Computed values

Compound, Symmetry, Case, Theory, Seebeck coefficient at 900 K and an electron concentration of 10¹⁹ cm⁻³ in the constant relaxation time approximation [μV/K], Electron conductivity effective mass at 900 K and a carrier concentration of 10¹⁹ cm⁻³ [m₀], "N_v*K* (n-type, 10¹⁹ cm⁻³, 900 K)", Peak thermoelectric power factor (PF) for electrons at 900 K with a constant relaxation time of 10 fs [μW/(cm K²)], Peak thermoelectric power factor (PF) for electrons along the most favorable axis at 900 K with a constant relaxation time of 10 fs [μW/(cm K²)], Ratio of the maximum n-type power factor along the best axis to the worst-axis power factor at the same carrier concentration and 900 K
In4P6S18, P21/c, "temperature: 900, bands: hse06, doping: 19", "Boltzmann transport at a constant relaxation time (r2SCAN's bands fitted to HSE06's, with spin-orbit coupling)", -368, 0.82, 0.6, 10.7, 19.5, 4.5
MoZn3N4, Pmn21, "temperature: 900, bands: hse06, doping: 19", "Boltzmann transport at a constant relaxation time (r2SCAN's bands fitted to HSE06's, with spin-orbit coupling)", -611, 3.11, 1.4, 39.2, 79.5, 4.5